Simulation summary

cubic O3Y2 (space group #206), Zr dopant on an Y site, on the Y site with 6 O neighbours at a mean 2.28 Å, net spin 1 μB at charge 0 and 0 μB at charge -1, in a metastable form at charge 0; DD-r²SCAN (remark: such values missed their lab check); vertical optical ionization energy, electron to the conduction band, initial charge state -1: 1.93 eV
corundum (Al2O3), Bi dopant on an Al site, net spin 0 μB at charge 0 and 1 μB at charge -1; hybrid DFT (HSE06) (remark: such energies were too low in their lab check); vertical optical ionization energy, electron to the conduction band, initial charge state -1: 2.61 eV; classical (Franck-Condon) emission energy for radiative hole capture at charge -1: 5.50 eV
ordered Hf0.5Zr0.5O2 (space group #7), S dopant on an O site, on the O site with 1 Hf + 2 Zr neighbours at a mean 2.11 Å, net spin 0 μB at charge 0 and 1 μB at charge -1, in a metastable form at charge 0; DFT (r2SCAN) (remark: such energies were too low in their lab check); vertical optical ionization energy, electron to the conduction band, initial charge state -1: 0.60 eV
HfO2 (space group #29), W dopant on a Hf site, net spin 0 μB at charge -4 and 1 μB at charge -5; DD-r²SCAN (remark: one charge is never the lowest (negative U); an unsure charge correction; such values missed their lab check); vertical optical ionization energy, electron to the conduction band, initial charge state -5: 1.70 eV; classical (Franck-Condon) emission energy for radiative hole capture at charge -5: 5.18 eV
alpha-quartz SiO2 (space group P3221), F on O's site next to a vacancy of O, net spin 0 μB at charge +3 and 1 μB at charge +2, in a metastable form at charge +2; DFT (r2SCAN) (remark: one charge is never the lowest (negative U); the pair isn't bound at some charges; an unsure charge correction; such energies were too low in their lab check); vertical optical ionization energy, electron to the conduction band, initial charge state +2: 6.50 eV; classical (Franck-Condon) emission energy for radiative hole capture at charge +2: 0.10 eV
beta-Ga2O3 (space group #12), Rh dopant on a Ga site, on the Ga site with 6 O neighbours at a mean 2.00 Å, net spin 2 μB at charge +2 and 1 μB at charge +1; HISS (remark: the host also self-traps holes; such values missed their lab check); E_opt (vertical), hole photoionization to the valence band from charge +2: 1.34 eV